DFT results

We ran r2SCAN+rVV10 on an I atom (bonded to Si) of intact adsorbed SiH2I2 on (2×2)-O_fcc/Ir(111) at θ_O = 0.25 (coverage 0.98 per nm²) (remark: at best metastable, as a reacted form is lower) and found that its bond length I-Si is 2.59 Å and its height above the adsorbate-free surface's top heavy atom is 4.4 Å.